Within HISS, a Si dangling bond (backed by two Si and one Ge, a centre of the Pb family) with added O near the interface of SiO2 on pseudomorphic Si0.75Ge0.25(001) with the in-plane lattice constant of Si (0.9 Å from interface 1 on the Si0.75Ge0.25 side) (remark: one site in one model; a lower structure may be missing; the passivant also bonds to other atoms; includes a wider rearrangement of the stack; its rebonding leaves an atom further out short of a bond; the same calculation in HSE06 missed its lab check) is found to have a transition level above valence band of Si0.75Ge0.25 (+1/0) of 0.16 eV.